First-principles data

r2SCAN meta-GGA predicts that FeMnCr (P3m1, trigonal) has a position of the reflectivity dip of 420 nm and a reflectivity at the dip of 51 %. r2SCAN meta-GGA predicts that BaAuSi (P-6m2) has a position of the reflectivity dip of 400 nm and a reflectivity at the dip of 15 %.